According to DFT-LDA, Zr3Co3ZnHg2 [Amm2, no. 38] (remark: doubtful: it includes the strain energy of another functional's geometry) has an energy of mixing from ZrCoZn and ZrCoHg in the P-62m structure of -17.02 meV/atom.